Simulation summary

MgScS2 (11-20) surface (R-3m, #166), 3.6 Å film
functional: DFT-HSE06
work function Φ: 2.78 eV

SnMoS3Se (C2/m, #12), 2D form, 1 layer
functional: DFT-r2SCAN
remark: doubtful
work function Φ: 5.78 eV

Ba2TaS2Se2 (100) surface (I4/mmm, #139), 4.8 Å film
functional: DFT-HSE06
work function Φ: 2.69 eV

Fe2GeSi (110) surface (P4/mmm, #123), 9.9 Å film
functional: DFT-PBEsol
work function Φ: 4.85 eV

Mg4ScZn5 (P4/mmm), (110) surface, 4.6 Å film
functional: DFT-HSE06
remark: doubtful: the cells may differ in a second way, such as a distortion that only some of them made, so their differences needn't come from the stated change
work function Φ: 3.62 eV

Ti4VGe3 (101) surface (I4/mcm, #140), 4.4 Å film
functional: DFT (LDA)
work function Φ: 4.04 eV

V3Mo2Ru (110) surface (P4/mmm, #123), 6.4 Å film
functional: DFT-PBEsol
work function Φ: 4.82 eV

ZrTi3Nb3, (001) film, about 15 Å thick (on the ordered crystal's own axes), with Ta for the outermost Zr
functional: OFR2
work function Φ: 3.72 eV

Hf2AlB6, (10-10) thin film, about 9 Å thick ({11-20} on the underlying hexagonal axes), with Nb for the outermost Hf
functional: DFT-r2SCAN
work function Φ: 4.83 eV

TiSnSSe3 (Cm), sheet, 1 layer
functional: optB88-vdW
work function Φ: 5.98 eV

LuLaO2 (11-20) surface (R-3m, #166), 8.4 Å film
functional: SG4
work function Φ: 2.85 eV

Pd2TeSe6 (0001) surface (P-31m, #162), 19.4 Å film
functional: DFT (LDA)
work function Φ: 5.30 eV

CaLa2Ni4Ga2 (C2/m), (110) surface, 7.6 Å film
functional: DFT-PBEsol
work function Φ: 3.01 eV

PtPd5GeSi2 (Amm2), (010) surface, 11.2 Å film
functional: DFT-r2SCAN
work function Φ: 4.61 eV

LuAgSn (11-20) surface (P63mc, #186), 9.2 Å film
functional: optB88-vdW
work function Φ: 4.06 eV

Nb2W, (001) thin film, about 10 Å thick, with Ta for the outermost Nb
functional: DFT (LDA)
work function Φ: 4.31 eV

BaPdAs (11-20) surface (P-6m2, #187), 8.6 Å film
functional: r²SCAN+SOC
work function Φ: 3.24 eV

Tl2Pd3Se4 (110) surface (Fmmm, #69), 10.8 Å film
functional: DFT-PBEsol
work function Φ: 4.97 eV

TaRuAu (110) surface (I4mm, #107), 9.3 Å film
functional: LAK
work function Φ: 4.76 eV

Zr6CuTe2 (10-10) surface (P-62m, #189), 13.1 Å film
functional: r²SCAN+SOC
work function Φ: 3.59 eV

Nb3PdS6 (11-20) surface (R-3, #148), 5.8 Å film
functional: DFT-PBEsol
work function Φ: 5.30 eV

VMoAs4 (010) surface (Cm, #8), 6.5 Å film
functional: DFT-PBEsol
work function Φ: 4.71 eV

YB2C (Pbam), (100) surface, 10.0 Å film
functional: r²SCAN+D3(BJ)
work function Φ: 2.96 eV

FeCoNi3 (11-20) surface (R3m, #160), 8.6 Å film
functional: DFT-r2SCAN
work function Φ: 4.31 eV

CuMoO4-III (P-1), (001) surface, 17.4 Å film
functional: DFT-PBEsol
remark: not the ground state
work function Φ: 6.42 eV

Ti2TaIr (110) surface (P4/mmm, #123), 4.4 Å film
functional: DFT-r2SCAN
work function Φ: 4.34 eV

Nb6PtGa (100) surface (I4/mmm, #139), 4.8 Å film
functional: DFT-HSE06
work function Φ: 4.52 eV

Au7Ag2In2 (110) surface (C2/m, #12), 12.4 Å film
functional: DFT-PBEsol
remark: doubtful: the cells may differ in a second way, such as a distortion that only some of them made, so their differences needn't come from the stated change
work function Φ: 4.48 eV

Ta4CN3 (11-20) surface (P-6m2, #187), 7.4 Å film
functional: DFT (LDA)
work function Φ: 4.65 eV

BaAu2GaSi (100) surface (P4/nmm, #129), 4.5 Å film
functional: DFT-r2SCAN
remark: doubtful
work function Φ: 2.85 eV

In5Te2SeS2 (11-20) surface (R-3m, #166), 8.3 Å film
functional: HSE03
work function Φ: 4.31 eV

NbWMo, (110) thin film, about 8 Å thick ({10-10} on the underlying hexagonal axes), with Ta for the outermost W
functional: MS-PBEl
work function Φ: 3.65 eV